Simulation summary

[HSE06 ΔSCF on r2SCAN+rVV10 geometries] bare (0001) surface of α-Al2O3, Cl atom (bonded to B, and to Al of the surface; one of 2 alike) of intact adsorbed BCl3, 0.73 nm⁻² coverage (remark: its lab check passed, but had no case like this; at best metastable, as a reacted form is lower; a bond of the surface opens): Cl 2p3/2 BE (vs. E_vac of the adsorbate-free surface, one-point calibration to experiment) = 205.59 eV
[RPBE ΔSCF on r2SCAN+rVV10 geometries] clean CoSi2(111) with the surface stacking sequence Si/Co/Si, Cl atom (in Cl3Ta; bonded to Ta, and to Si of the surface) of reacted TaCl5 (split into Cl3Ta (on Co and Si), Cl (on Si) and Cl (on Co and Si)), 0.91 nm⁻² coverage (remark: its lab check passed, but had no case like this; other products may be lower): EB(Cl 2p3/2) (EF = 0, calibrated to one experimental line) = 198.65 eV
[RPBE ΔSCF on r2SCAN+rVV10 geometries] pristine RuAl(110), Cl atom (bonded to Al and 2 Ru of the surface; one of 3 alike) of reacted Si2Cl6 (split into Cl3Si2 (on Ru) and 3 × Cl (on Al and Ru)), 1.00 nm⁻² coverage (remark: its lab check passed, but had no case like this; other products may be lower): EB(Cl 2p3/2) (EF = 0, calibrated to one experimental line) = 199.03 eV
[PBEsol ΔSCF on r2SCAN+rVV10 geometries] hydroxylated monoclinic HfO2(-111), with 2.3 terminal OH and 2.3 bridging OH per nm², Cl atom (in Cl2HHfO; bonded to Hf, and to Hf of the surface) of the adsorbed product of the step O-HfCl3* + H2O → O-HfCl2(OH)* + HCl (earlier: HfCl4 binds at O-H and loses Cl as HCl), coverage 0.76 per nm² (remark: its lab check passed, but had no case like this; the product may have lower forms): Cl 2p3/2 BE (vs. E_vac of the adsorbate-free surface, one-point calibration to experiment) = 203.69 eV
[HSE06 ΔSCF on r2SCAN+rVV10 geometries] hydroxylated β-Ga2O3(010), with 5.8 terminal OH and 5.8 bridging OH per nm², Cl atom (in Cl3Hf; bonded to Hf; accepting an H bond from O) of the adsorbed product of the step O-H* + HfCl4 → O-HfCl3* + HCl, coverage 0.73 per nm² (remark: its lab check passed, but had no case like this; the product may have lower forms): Cl 2p3/2 BE (vs. E_vac of the adsorbate-free surface, one-point calibration to experiment) = 204.23 eV
[PBEsol ΔSCF on r2SCAN+rVV10 geometries] clean Mo(110) surface, Cl atom (bonded to Ti, and to 3 Mo of the surface; one of 2 alike) of intact adsorbed TiCl4, 0.89 nm⁻² coverage (remark: its lab check passed, but had no case like this; partly dissociated, with a bond stretched by over 18%; at best metastable, as a reacted form is lower): EB(Cl 2p3/2) (EF = 0, calibrated to one experimental line) = 199.62 eV
[r2SCAN ΔSCF on r2SCAN+rVV10 geometries] Ir(111) surface with a 1/4 ML (2×2) oxygen overlayer in fcc hollow sites, Cl atom (in CH3AlCl; bonded to Al) of reacted AlMe2Cl (split into CH3AlCl (on Ir and O) and CH3 (on O)), 0.98 nm⁻² coverage (remark: its lab check passed, but had no case like this; other products may be lower): EB(Cl 2p3/2) (EF = 0, calibrated to one experimental line) = 198.41 eV
[HSE06 ΔSCF on r2SCAN+rVV10 geometries] bare Si(100), with buckled dimers (p(2×2)), Cl atom (bonded to Si of the surface) of the adsorbed product of the step HfCl4 → HfCl3* + Cl*, coverage 0.85 per nm² (remark: its lab check passed, but had no case like this; the product may have lower forms): Cl 2p3/2 BE (vs. E_vac of the adsorbate-free surface, one-point calibration to experiment) = 203.97 eV
[RPBE ΔSCF on r2SCAN+rVV10 geometries] Ru(0001), with a quarter layer of O in hcp hollows (2×2), Cl atom (bonded to Ta, and to Ru of the surface; one of 2 alike) of intact adsorbed TaCl5, coverage 0.99 per nm² (remark: its lab check passed, but had no case like this): EB(Cl 2p3/2) (EF = 0, calibrated to one experimental line) = 198.82 eV
[r2SCAN ΔSCF on r2SCAN+rVV10 geometries] clean h-La2O3(0001) surface, Cl atom (in Cl3Hf; bonded to Hf, and to La of the surface) of the adsorbed product of the step HfCl4 → HfCl3* + Cl*, 0.83 nm⁻² coverage (remark: its lab check passed, but had no case like this; the product may have lower forms; a little less sure, as it converged slowly): Cl 2p3/2 BE (vs. E_vac of the adsorbate-free surface, one-point calibration to experiment) = 203.39 eV
[PBEsol ΔSCF on r2SCAN+rVV10 geometries] OH-terminated α-quartz SiO2(0001) with 9.7 OH nm⁻² as geminal silanols, Cl atom (bonded to Al; one of 3 alike) of intact adsorbed AlCl3, 0.70 nm⁻² coverage (remark: its lab check passed, but had no case like this): Cl 2p3/2 BE (vs. E_vac of the adsorbate-free surface, one-point calibration to experiment) = 204.74 eV
[RPBE ΔSCF on r2SCAN+rVV10 geometries] bare (001) surface of C54-TiSi2, Cl atom (in Cl4Ta; bonded to Ta, and to Ti of the surface; Cl-Ta 2.53 Å, Cl-surface Ti 2.90 Å) of reacted TaCl5 (split into Cl4Ta (on Si and Ti) and Cl (on Ti)), 0.64 nm⁻² coverage (remark: its lab check passed, but had no case like this; the thin slab distorts; the surface is metastable, as it has a lower form; other products may be lower): EB(Cl 2p3/2) (EF = 0, calibrated to one experimental line) = 198.83 eV
[RPBE ΔSCF on r2SCAN+rVV10 geometries] NH-terminated TiN(111) (1 ML of NH on the sites of the next N layer), Cl atom (in Cl3Ti; bonded to Ti; accepting an H bond from N; Cl-Ti 2.31 Å; one of 2 alike) of the adsorbed product of the step N-H* + TiCl4 → N-TiCl3* + HCl, 1.08 nm⁻² coverage (remark: its lab check passed, but had no case like this; an idealized termination; the product may have lower forms): EB(Cl 2p3/2) (EF = 0, calibrated to one experimental line) = 197.89 eV
[PBEsol ΔSCF on r2SCAN+rVV10 geometries] clean NiSi(010) slab (Miller indices referred to the Pnma cell with b shortest), Cl atom (in CH3AlCl; bonded to Al, and to Ni of the surface) of reacted AlMe2Cl (split into CH3AlCl (on Ni and Si) and CH3 (on Si)), 0.89 nm⁻² coverage (remark: its lab check passed, but had no case like this; the thin slab distorts; the surface is metastable, as it has a lower form; other products may be lower): EB(Cl 2p3/2) (EF = 0, calibrated to one experimental line) = 198.88 eV
[RPBE ΔSCF on r2SCAN+rVV10 geometries] clean W(110) surface, Cl atom (bonded to 3 W of the surface) of the adsorbed product of the step SiH2Cl2 → SiH2Cl* + Cl*, 0.88 nm⁻² coverage (remark: its lab check passed, but had no case like this; the product may have lower forms): EB(Cl 2p3/2) (EF = 0, calibrated to one experimental line) = 199.66 eV
[r2SCAN ΔSCF on r2SCAN+rVV10 geometries] bare Rh(111), Cl atom (bonded to Nb, and to Rh of the surface; one of 2 alike) of intact adsorbed NbCl5, coverage 1.01 per nm² (remark: its lab check passed, but had no case like this; at best metastable, as a reacted form is lower): EB(Cl 2p3/2) (EF = 0, calibrated to one experimental line) = 198.57 eV